First-principles data

r²SCAN predicts that Zn2SnO4 (P4122) with Ge on 12.5% of the Zn sites (3.1×10²¹ cm⁻³) (periodic array of neutral dopants, site beside 4 O, at the undoped r2SCAN lattice, lowest competing form, moved to the site beside 6 O, site symmetry 2) (remark: not checked against measurements) has an energy relative to the preferred form with site symmetry 2 of 0.26 eV, a mean nearest-neighbor distance of Ge of 2.245 Å, a shortest nearest-neighbor distance of Ge of 2.031 Å, a longest nearest-neighbor distance of Ge of 2.439 Å and a displacement of Ge from the lattice site of 0.11 Å.